DFT results

Calculations on VInAsF<sub>6</sub> [P3, #143] with HSE06 hybrid DFT yield a formation energy from the elements of -2.35 eV per atom.

With r2SCAN+rVV10, we obtain for SrLa2O4 [Cmcm] (remark: doubtful: it includes the strain energy of another functional's geometry) a formation energy from the elements of -3.46 eV per atom.

Calculations on AgMnCdAlO4 [I-4] with rSCAN (remark: doubtful: it includes the strain energy of another functional's geometry) yield a formation energy from the elements of -1.85 eV per atom.

Calculations on Mg<sub>3</sub>AuZn<sub>2</sub> [P4/mmm, #123] with PET-MAD-S 1.6 (machine-learned potential) yield a formation energy from the elements of -0.27 eV per atom.

Calculations on HfWS<sub>2</sub>Se<sub>2</sub> [C2/m, #12] with vdW-DF-cx (remark: doubtful: it includes the strain energy of another functional's geometry) yield a formation energy from the elements of -0.94 eV per atom.

With DFT (PBEsol), we obtain for CaSn<sub>2</sub> [P-3m1, #164] a formation energy from the elements of -0.47 eV per atom.

Calculations on Mg2B [P-3m1] with SevenNet-0 (machine-learned potential) yield a formation energy from the elements of -0.02 eV per atom.

With DFT-LDA, we obtain for Rb2Na2TiTe4 [C222] (remark: doubtful: it includes the strain energy of another functional's geometry) a formation energy from the elements of -0.87 eV per atom.